| crystal | symmetry | system | method | remark | result |
|---|---|---|---|---|---|
| infinite-layer SrCuO2 | P4/mmm | - | r2SCAN meta-GGA | - | DOS within ~0.4 eV of E_F 0.176 states/eV per atom |
| Rh6CuNiAl4 | I4/mmm | - | SevenNet-0 (machine-learned potential) | - | V/N 13.5 Å³/atom |
| (001) Mo4AlS8 surface | I-4m2 | 9.7 Å film | r²SCAN+D3(BJ) | - | magnetic moment 0.07 μB per atom |
| (10-10) Sc2Pt3Sn surface | P-3m1 | 8.0 Å film | HSE06 hybrid DFT | - | DOS within ~0.2 eV of E_F 0.403 states/eV per atom |
| CaCu4In | F-43m | Sr dopant on a Ca site, 1 in 4 | r2SCAN meta-GGA | - | DOS within ~0.4 eV of E_F 0.417 states/eV per atom |
| TiAl3 (titanium trialuminide) | I4/mmm | La dopant on a Ti site (site 2 of 2), 25% La | DFT-LDA | - | DOS within ~0.4 eV of E_F 0.443 states/eV per atom |
| La2Ir3NiP4 | P-4m2 | neutral La-site vacancy, 40-atom cell | optB88-vdW | - | DOS within ~0.4 eV of E_F 0.538 states/eV per atom |
| MgIr4Zn2Ga | P4/mmm | neutral Ga on the Zn site (site 2 of 2), 32-atom cell, from the pure elements | r²SCAN+SOC | doubtful: it includes the strain energy of another functional's geometry | defect formation enthalpy ΔH_f -0.95 eV |
| (11-20) SrNiCuSi surface | R3m | 4.0 Å film | r2SCAN meta-GGA | - | surface energy γ 1.22 J/m² |
| La6Rh2CoAu | R3 | - | GGA-PBEsol | - | DOS within ~0.4 eV of E_F 0.843 states/eV per atom |
| Rb2TeN2 | C2/c | - | HSE06 hybrid DFT | - | theoretical largest spacing between adjacent energy levels near the Fermi level 2.647 eV; theoretical E_LUMO − E_HOMO 2.647 eV |
| SrCaAg | C2/m | (110) surface, 4.0 Å film | HSE06 hybrid DFT | - | work function 2.59 eV |